Q: What does HISS give for Mg$_{2}$CdTe$_{3}$ (Cc, #9)?
A: The calculated smallest direct gap is 3.017 eV.

Task: estimate the r2SCAN+rVV10 result for Ni$_{2}$Cu (C2/c, #15).
Answer: density of states within about 0.2 eV of the Fermi energy 1.332 states/eV per atom, DOS spin polarization near E$_{F}$ -76.34 % and largest on-site spin moment 0.636 Bohr magnetons

Q: What does BLYP give for Mg$_{2}$SnGe$_{2}$O$_{8}$ (C2/m, #12) (remark: doubtful: it includes the strain energy of another functional's geometry)?
A: The E$_{mix}$ (ref. Mg$_{2}$Ge$_{3}$O$_{8}$ and Mg$_{2}$Sn$_{3}$O$_{8}$, both C2/m) is 26.92 meV atom⁻¹.

Task: estimate the hybrid DFT (HSE06) result for the (100) surface of Na3TaS4 (I-42m) (6.2 Å film).
Answer: calculated energy gap 3.60 eV

Task: estimate the DFT (r2SCAN) result for the (100) Ti$_{2}$Ga$_{3}$ surface (P4/m, #83) (d$_{slab}$ = 9.3 Å).
Answer: density of states within about 0.2 eV of the Fermi energy 0.590 states/eV per atom

Q: What does rMS-RPBEl give for the (110) surface of Ca3Pd2As4 (C2/m) (8.1 Å film)?
A: The calculated energy gap is 0.00 eV.

Task: estimate the DFT (r2SCAN) result for Hf$_{4}$InSn (P4/mcc, #124).
Answer: a 6.922 angstrom, c-axis length 5.556 angstrom, mass per unit volume 11.82 g/cm³, average nearest-neighbor distance ⟨d$_{NN}$⟩ 2.868 angstrom and closest atom–atom distance 2.778 angstrom

Task: estimate the DFT (r2SCAN) result for mercury on the indium site (site 2 of 3) in Sr$_{2}$RhPd$_{3}$In$_{4}$ (C222, #21) (site fraction 1/12).
Answer: ΔE$_{sub}$ 0.52 eV